Simulation summary

[r2SCAN molecular dynamics] pristine Mo(110) after an uptake of 3.6 N atoms nm⁻², recoil ejection of Mo from the surface, single MD trajectory, 11.49 eV outward normal recoil of Mo (10 Mo-Mo, 1 Mo-N surface bonds, depth 1.08 Å below the top atom), cell area 0.84 nm², 0 K: upward displacement of the Mo atom at 100.73 fs = 3.50 angstrom, upward displacement of the Mo atom at 131.6 fs = 4.03 angstrom, upward displacement of the Mo atom at 170.08 fs = 4.50 angstrom, upward displacement of the Mo atom at 226.22 fs = 5.02 angstrom